Relaxed structures from a DFT study of gaseous ScCl2(NEt2); name: dichloro(diethylamido)scandium

They can include metastable forms and fragments. An ion may have rearranged or come apart. Learned potentials proposed many of the starting structures.

The neutral form of ScCl2(NEt2) (4 C, 2 Cl, 10 H, 1 N and 1 Sc atoms, singlet), relaxed in ωB97X-D3(BJ):
18
pbc="F F F"
Sc 0.108 1.478 -0.804
Cl -0.397 1.496 -3.066
Cl 0.277 3.382 0.508
C -2.424 -0.087 0.433
C -1.169 -0.919 0.676
N -0.035 -0.219 0.123
C 1.272 -0.827 0.241
C 2.299 0.098 -0.426
H -2.335 0.9 0.922
H -2.586 0.063 -0.65
H -3.327 -0.57 0.835
H -1.034 -1.091 1.763
H -1.281 -1.918 0.208
H 1.307 -1.819 -0.252
H 1.559 -0.98 1.3
H 2.092 0.229 -1.511
H 2.354 1.086 0.079
H 3.32 -0.302 -0.379

The cation of ScCl2(NEt2) (4 C, 2 Cl, 10 H, 1 N and 1 Sc atoms, charge +1, doublet), relaxed in ωB97X-D3(BJ):
18
pbc="F F F"
Sc 0.215 1.621 -0.908
Cl -0.474 1.455 -3.029
Cl 0.053 3.369 0.479
C -2.414 -0.055 0.446
C -1.172 -0.905 0.667
N -0.012 -0.253 0.134
C 1.295 -0.852 0.239
C 2.314 0.083 -0.419
H -2.322 0.917 0.959
H -2.591 0.11 -0.63
H -3.306 -0.554 0.849
H -0.988 -1.113 1.74
H -1.253 -1.901 0.187
H 1.284 -1.846 -0.246
H 1.535 -1.027 1.305
H 2.121 0.206 -1.508
H 2.378 1.061 0.106
H 3.337 -0.316 -0.371

The anion of ScCl2(NEt2) (4 C, 2 Cl, 10 H, 1 N and 1 Sc atoms, charge -1, doublet), relaxed in ωB97X-D3(BJ):
18
pbc="F F F"
Sc -0.186 -0.052 2.269
Cl 0.62 -1.908 3.591
Cl -0.88 2.064 3.224
C -0.587 2.014 -1.05
C -1.197 0.795 -0.344
N -0.237 -0.133 0.22
C 0.463 -0.908 -0.771
C 1.372 -1.951 -0.127
H -1.374 2.685 -1.439
H 0.034 2.584 -0.34
H 0.05 1.716 -1.899
H -1.848 1.172 0.468
H -1.88 0.272 -1.054
H 1.084 -0.273 -1.443
H -0.259 -1.428 -1.446
H 1.91 -2.54 -0.89
H 0.793 -2.642 0.506
H 2.121 -1.467 0.523

The neutral form of ScCl(NEt2) (4 C, 1 Cl, 10 H, 1 N and 1 Sc atoms, doublet), relaxed in ωB97X-D3(BJ):
17
pbc="F F F"
Sc -1.25 -0.015 1.454
Cl -3.221 -1.223 1.787
C 0.742 1.551 1.72
C 1.072 0.958 0.342
N 0.049 0.009 -0.038
C 0.252 -0.616 -1.324
C -0.88 -1.587 -1.634
H -0.222 2.111 1.711
H 0.723 0.77 2.516
H 1.492 2.279 2.055
H 2.076 0.488 0.397
H 1.157 1.792 -0.385
H 0.312 0.152 -2.124
H 1.222 -1.155 -1.346
H -0.738 -2.073 -2.612
H -1.85 -1.064 -1.651
H -0.938 -2.377 -0.867

The cation of ScCl(NEt2) (4 C, 1 Cl, 10 H, 1 N and 1 Sc atoms, charge +1, singlet), relaxed in ωB97X-D3(BJ):
17
pbc="F F F"
Sc -0.727 0.854 1.464
Cl -2.783 0.411 2.242
C 1.62 1.571 1.018
C 1.361 0.551 -0.11
N 0.005 -0.006 -0.029
C -0.337 -0.994 -1.048
C -1.758 -1.502 -0.868
H 0.974 2.479 0.963
H 1.587 1.129 2.042
H 2.638 1.978 0.949
H 2.111 -0.255 -0.03
H 1.512 1.056 -1.079
H -0.211 -0.531 -2.043
H 0.386 -1.827 -0.988
H -2 -2.242 -1.645
H -2.49 -0.682 -0.949
H -1.888 -1.99 0.111

The anion of ScCl(NEt2) (4 C, 1 Cl, 10 H, 1 N and 1 Sc atoms, charge -1, singlet), relaxed in ωB97X-D3(BJ):
17
pbc="F F F"
Sc -0.014 1.021 2.242
Cl 1.554 2.728 2.796
C 1.85 1.128 -0.671
C 0.775 0.046 -0.72
N 0.017 -0.004 0.503
C -0.912 -1.111 0.578
C -2.101 -1.04 -0.389
H 1.398 2.12 -0.505
H 2.424 1.161 -1.613
H 2.549 0.95 0.161
H 0.129 0.237 -1.605
H 1.261 -0.939 -0.917
H -0.388 -2.083 0.434
H -1.322 -1.155 1.612
H -2.785 -1.894 -0.238
H -1.77 -1.058 -1.441
H -2.665 -0.107 -0.227
